{"formula": "rutile TiO₂", "sg": "P4₂/mnm, tetragonal", "case": "Ir at the Ti position (Ir_Ti), spin-polarized, total moment 2 μB at charge state +3 and 3 μB at charge state +2", "xc": "DD-r2SCAN + one-dimensional multiphonon theory with HSE06 coupling", "remark": "the spin is unsure; depends on the cell's size; the host also self-traps holes; other routes probably dominate; such values missed their lab check badly, and real capture can be far faster", "hole capture cross section by direct multiphonon emission at 300 K for the defect in charge state +2 [cm²]": 1.5e-20}
{"formula": "4H-SiC", "case": "Ga at the Si position neighboring vanadium at the Si position, Si(h) and Si(k) sites, total magnetization 0 μ_B (q = 0) and 1 μ_B (q = -1)", "xc": "r2SCAN + one-dimensional multiphonon theory with HSE06 coupling", "remark": "other routes probably dominate; such values missed their lab check badly, and real capture can be far faster", "electron capture cross-section σ_n at 300 K via direct multiphonon emission, defect charge q = 0 before capture [cm²]": 1.7e-19, "hole capture cross section by direct multiphonon emission at 300 K for the defect in charge state -1 [cm²]": 1e-19}
{"formula": "HfZrO4", "sg": "Pc", "case": "Y on Zr's site next to interstitial H, net spin 1 μB at charge +1 and 0 μB at charge 0, in a metastable form at charge 0", "xc": "HISS + one-dimensional multiphonon theory with HSE06 coupling", "remark": "the same atoms are lower as another defect; the carrier changes its orbital on the way; the host also self-traps holes; from an extrapolated curve; near or past the s-wave limit, so it only shows fast capture; such values missed their lab check badly, and real capture can be far faster", "hole capture cross section by direct multiphonon emission at 300 K for the defect in charge state 0 [cm²]": 2e-14}
{"formula": "monoclinic HfO2", "sg": "P21/c", "case": "interstitial W, net spin 1 μB at charge +3 and 0 μB at charge +2", "xc": "DD-r2SCAN + one-dimensional multiphonon theory with HSE06 coupling", "remark": "other routes probably dominate; such values missed their lab check badly, and real capture can be far faster", "electron capture cross-section σ_n at 300 K via direct multiphonon emission, defect charge q = +3 before capture [cm²]": 1.4e-23}
{"formula": "InGaZnO4", "sg": "P2/m", "case": "Ga on Zn's site next to a vacancy of In, with its cations ordered, on the In site with 6 O neighbours at a mean 2.19 Å, net spin 2 μB at charge +2 and 1 μB at charge +1", "xc": "HSE06 + one-dimensional multiphonon theory", "remark": "the same atoms are lower as another defect; from an extrapolated curve; such values missed their lab check badly, and real capture can be far faster", "hole capture cross section by direct multiphonon emission at 300 K for the defect in charge state +1 [cm²]": 6.9e-19, "hole capture cross section by direct multiphonon emission at 150 K for the defect in charge state +1 [cm²]": 4.4e-20, "hole capture cross section by direct multiphonon emission at 450 K for the defect in charge state +1 [cm²]": 2.5e-18, "hole capture coefficient C_p at 300 K by direct multiphonon capture, initial charge state +1 [cm³/s]": 5.6e-12, "local Arrhenius activation energy of the cross-section for capturing a hole at charge +1, near 300 K [eV]": 0.09}
{"formula": "wurtzite AlN", "sg": "P63mc", "case": "Os on Al's site, net spin 1 μB at charge 0 and 2 μB at charge -1", "xc": "HISS + one-dimensional multiphonon theory with HSE06 coupling", "remark": "such values missed their lab check badly, and real capture can be far faster", "electron capture cross-section σ_n at 300 K via direct multiphonon emission, defect charge q = 0 before capture [cm²]": 1.2e-22}
{"formula": "alpha-Al₂O₃", "case": "C at the O position (C_O), net magnetization 1 μB (q = -1), 0 μB (q = -2), metastable geometry for q = -2", "xc": "HSE06 + one-dimensional multiphonon theory", "remark": "other routes probably dominate; such values missed their lab check badly, and real capture can be far faster", "electron capture cross-section σ_n at 300 K via direct multiphonon emission, defect charge q = -1 before capture [cm²]": 8.7e-24, "electron capture cross-section σ_n at 150 K via direct multiphonon emission, defect charge q = -1 before capture [cm²]": 1.7e-24, "electron capture cross-section σ_n at 450 K via direct multiphonon emission, defect charge q = -1 before capture [cm²]": 2.7e-23, "nonradiative electron capture coefficient at 300 K, direct multiphonon emission, for a center initially in charge state -1 [cm³/s]": 1.6e-16, "E_a of the electron capture cross section around 300 K, defect initially in charge state -1 [eV]": 0.07}
{"formula": "monoclinic Ga₂O₃", "case": "Li at the Ga position neighboring a H interstitial (Li_Ga–Hᵢ), Ga site type: 4 × O at mean 1.84 Å, spin polarization 2 μB at q = +1 and 1 μB at q = 0", "xc": "HISS + one-dimensional multiphonon theory with HSE06 coupling", "remark": "the host also self-traps holes; from an extrapolated curve; such values missed their lab check badly, and real capture can be far faster", "hole capture cross section by direct multiphonon emission at 300 K for the defect in charge state 0 [cm²]": 2.6e-15}